clean Mo(110) surface, adsorbed atomic N, θ = 0.89 nm⁻² by r²SCAN on r²SCAN+rVV10 geometries -> work function with the adsorbate present 4.69 eV
clean Ru(0001) surface, intact adsorbed AsH3, θ = 0.99 nm⁻² by r²SCAN on r²SCAN+rVV10 geometries (remark: at best metastable, as a reacted form is lower) -> work function with the adsorbate present 4.42 eV
clean W(110) surface, intact adsorbed BuOH, θ = 0.88 nm⁻² by r²SCAN on r²SCAN+rVV10 geometries -> work function with the adsorbate present 3.83 eV
bare RuAl(110), reacted SiMe3(NHSiMe3) (split into C5H16NSi2 (on Ru) and CH3 (on Ru)), coverage 1.00 per nm² by r²SCAN on r²SCAN+rVV10 geometries (remark: other products may be lower) -> work function with the adsorbate present 3.80 eV
Ir(111) surface with a 1/4 ML (2×2) oxygen overlayer in fcc hollow sites, reacted NF3 (split into NO (with O from the slab, with no bond to the surface) and 3 × F (on Ir)), θ = 0.98 nm⁻² by r²SCAN on r²SCAN+rVV10 geometries (remark: other products may be lower) -> work function with the adsorbate present 5.54 eV
clean NiAl(110), reacted HBr (split into Br (on Al and Ni) and H (on Ni)), θ = 1.08 nm⁻² by r²SCAN on r²SCAN+rVV10 geometries (remark: other products may be lower) -> work function with the adsorbate present 4.66 eV
bare NiSi (010) substrate (Pnma axes, b < a, c), reacted HI (split into I (on Si) and H (on Si)), θ = 0.89 nm⁻² by r²SCAN on r²SCAN+rVV10 geometries (remark: the thin slab distorts; the surface is metastable, as it has a lower form; other products may be lower) -> work function with the adsorbate present 4.90 eV
clean Cu(111) surface, intact adsorbed CoCp(CO)2, θ = 1.14 nm⁻² by r²SCAN on r²SCAN+rVV10 geometries -> work function with the adsorbate present 3.94 eV
clean Rh(111) surface, reacted HBr (split into Br (on Rh) and H (on Rh)), θ = 1.01 nm⁻² by r²SCAN on r²SCAN+rVV10 geometries (remark: other products may be lower) -> work function with the adsorbate present 5.04 eV
clean TiN(100), intact adsorbed RuO4, θ = 0.86 nm⁻² by r²SCAN on r²SCAN+rVV10 geometries (remark: partly dissociated, with a bond stretched by over 18%) -> work function with the adsorbate present 4.51 eV